Calculated properties

r2SCAN meta-GGA gives As incorporated on the P sublattice (AsP) in PdSrP (P6<sub>3</sub>/mmc) (1 in 8) a substitutional energy of 0.1 eV.

MS-PBEl gives Zn substituting for Sn in IrSn (P-3m1) (1 in 18) (remark: doubtful: it includes the strain energy of another functional's geometry) a substitutional energy of 1.5 eV.

DFT (PBEsol) predicts that Ru incorporated on the Nb sublattice (RuNb) in Co<sub>2</sub>Nb (Fd-3m) (1 in 8) has a substitutional energy of 0.3 eV.

DFT (PBEsol) gives S incorporated on the O sublattice (SO) (site 2 of 5) in WY<sub>3</sub>O<sub>7</sub> (C222<sub>1</sub>) (1 in 28) a substitutional energy of 4.1 eV.